Within PBE+D3(BJ), an isolated sheet of In$_3$Ga$_3$S$_2$Se$_4$ (Cm) (2 layers) is found to have a cleavage energy of 0.31 J/m².
Within r2SCAN+D3(BJ), an isolated sheet of WMoS$_2$Se$_2$ (Cm) (2 layers) is found to have a cleavage energy of 0.45 J/m².
An isolated sheet of TiSnS$_4$ (P2/m) (2 layers) was studied in vdW-DF-cx, where its cleavage energy equals 0.44 J/m².
An isolated sheet of alpha-germanium monoselenide (Pnma) (1 layer) was studied in LDA (remark: doubtful), where its cleavage energy equals 0.41 J/m².
Within LDA, an isolated sheet of ZrSnSe$_2$Te$_2$ (P2/m) (1 layer) is found to have a cleavage energy of 0.26 J/m².
Within rev-vdW-DF2, an isolated sheet of ScGe$_2$SbSe$_5$ (P3m1) (2 layers) is found to have a cleavage energy of 0.49 J/m².
Within SevenNet-0+D3(BJ) (machine-learned potential), an isolated sheet of Bi$_2$Te$_3$ (bismuth(III) telluride) (R$\bar{3}$m) (2 layers) is found to have a cleavage energy of 0.42 J/m².
An isolated sheet of MoReS$_4$ (Cm) (2 layers) was studied in PBE+D3(BJ), where its cleavage energy equals 0.59 J/m².